Calculated properties

rock-salt ZnO (Fm-3m, cubic), (110) face, 6.1 Å film; SevenNet-l3i5 (machine-learned potential); surface energy σ 1.26 J m-2
BaLiAgGeSe4 (I-4); PBEsol (remark: doubtful); relative permittivity εr (electronic contribution, averaged over directions) 7.197; mean long-wavelength refractive index 2.683
Si₅C (I-4m2, tetragonal); PBEsol; mean atomic volume 16.4 Å³ per atom
Ga3NAs2 (Imm2), (100) surface, 7.6 Å film; PBE; CBM depth below vacuum 4.03 eV
layered perovskite VSr₂O₄, (001) face, 18.9 Å film; r²SCAN; surface energy σ 0.72 J m-2
delafossite InCuO₂ (R-3m, rhombohedral), (11-20) face, 5.0 Å film; PBE; E_vac − E_VBM 4.67 eV
SnGeO4 (Cmmm), F substituting for O (next to 1 Ge and 2 Sn), 1 in 16; PBE; unit-cell parameter a 6.676 angstrom; length of lattice vector b 6.654 angstrom; c lattice constant 3.117 angstrom; avg. dopant–NN distance (3 neighbors) 2.173 angstrom; volume change per atom 3.428 %
epsilon-GaSe, 2D slab, 3 layers; LDA; CBM depth below vacuum 4.17 eV; vs experiment: GaSe (phase not stated): electron affinity 3.35 eV